When the Sn$_\text{Al}$ defect in AlInTe$_3$ in R3m (1 out of 7) is calculated with MACE-MPA-0 (machine-learned potential) (remark: doubtful: it includes the strain energy of another functional's geometry), the substitution energy E$_{sub}$ is 0.06 eV. When Sn$_3$Te in P4/mmm is calculated with WC, the electronic DOS in a window of about ±0.4 eV centered on the Fermi energy is 0.445 states/eV per atom. When GaNi$_3$Ca$_2$Ge$_4$ in P$\bar{4}$m2 is calculated with DFT (PBEsol), the electronic DOS in a window of about ±0.4 eV centered on the Fermi energy is 0.451 states/eV per atom. We ran HSE06 hybrid DFT on the neutral V$_\text{Se}$ defect in SnPb$_7$S$_4$Se$_4$ in P2/m (vs. pure elements, 32 atoms/cell) (remark: doubtful: it includes the strain energy of another functional's geometry) and found that its formation enthalpy is 2.30 eV. When Sn$_2$Ir$_3$Ti$_2$ in R3m is calculated with DFT (PBEsol), the calculated bandgap energy is 0.00 eV. We ran HSE03 on NaMnCl3 in R-3 and found that its calculated bandgap energy is 4.95 eV. When PbGa$_{11}$Pd$_2$Ru$_{10}$ in P1 is calculated with OFR2, the electronic DOS in a window of about ±0.4 eV centered on the Fermi energy is 0.543 states/eV per atom. When the neutral N$_\text{i}$ defect in Co$_4$NbTi in C2/m (vs. pure elements, 36 atoms/cell) is calculated with HSE06 hybrid DFT (remark: doubtful: it includes the strain energy of another functional's geometry), the formation enthalpy is -1.04 eV. When the neutral v$_\text{V}$ defect in Ga$_2$V$_2$Nb in C2/m (30 atoms per supercell) is calculated with HISS, the electronic DOS in a window of about ±0.4 eV centered on the Fermi energy is 0.405 states/eV per atom. When AgMnBr3 in C2/m is calculated with MACE-MPA-0 (machine-learned potential), the lowest optical-branch frequency at the BZ center (negative for an imaginary mode) is 37.60 cm^-1. We ran HISS on SnAgFrCl$_6$ in P312 (remark: doubtful) and found that its directionally averaged hole effective mass (harmonic mean) is 5.307 mₑ. We ran r2SCAN+D3(BJ) on a sheet of scandium tantalate in P2/m (2-layer) and found that its ionisation energy is 8.33 eV. When the neutral V$_\text{Al}$ defect (site 5 of 5) in Al$_5$Ga$_2$P$_5$As$_2$ in Cm (28 atoms per supercell) is calculated with DFT (PBEsol) (remark: doubtful), the total magnetization of the cell is 0.279 Bohr magnetons and the largest atomic spin magnetic moment is 0.042 Bohr magnetons. We ran HSE06 hybrid DFT on AlMo$_3$V$_3$ in P$\bar{1}$ and found that its calculated bandgap energy is 0.00 eV. When substitutional vanadium on the magnesium site in wurtzite-derived magnesium germanium nitride (1 out of 8) is calculated with DSH, the calculated HOMO-LUMO gap is 2.618 eV, the total magnetization of the cell is 3 Bohr magnetons and the largest atomic spin magnetic moment is 2.616 Bohr magnetons. We ran DFT (PBEsol) on the Al$_4$CuNi$_5$ (110) surface in P4/mmm (8.1 Å slab) and found that its surface energy per unit area is 1.83 J/m². We ran DFT (PBEsol) on the neutral V$_\text{Pd}$ defect in PdSr$_3$Ba in Pm$\bar{3}$m (35 atoms per supercell) and found that its electronic DOS in a window of about ±0.4 eV centered on the Fermi energy is 0.911 states/eV per atom. We ran r2SCAN meta-GGA on Ga$_2$Pt$_4$FeMn in P4/mmm (remark: doubtful) and found that its electronic DOS in a window of about ±0.4 eV centered on the Fermi energy is 0.402 states/eV per atom. When the (100) surface of LaAg2Zn2 in I4/mmm (8.5 Å film) is calculated with DFT (PBEsol), the surface energy per unit area is 1.00 J/m². We ran mBEEF on the neutral C$_\text{i}$ defect in IrMn$_3$ in Pm$\bar{3}$m (supercell of 32 atoms, under manganese-rich conditions) (remark: doubtful: it includes the strain energy of another functional's geometry) and found that its formation enthalpy is 0.41 eV. We ran RS-DDH on the neutral Be$_\text{Zn}$ defect (site 1 of 4) in Zn$_4$Be$_2$SSe$_5$ in P3m1 (48 atoms per supercell) and found that its calculated largest spacing between adjacent energy levels near the Fermi level is 3.095 eV and its calculated HOMO-LUMO gap is 3.095 eV. We ran MACE-MPA-0 (machine-learned potential) on BaPt2Ga2 in P4/nmm and found that its E$_{form}$ is -0.81 eV/atom. When the Cu$_5$Ni (100) surface in C2/m (15.0 Å slab) is calculated with TASK, the electronic DOS in a window of about ±0.2 eV centered on the Fermi energy is 0.405 states/eV per atom. We ran r2SCAN meta-GGA on a Nb_Mo center in Zr2MoRh in No. 123 (1 in every 8 substituted) and found that its length of lattice vector a is 3.312 Å, its lattice parameter c is 6.625 Å, its avg. dopant–NN distance (8 neighbors) is 2.913 Å and its relative variation of the volume per atom is 0.571 %.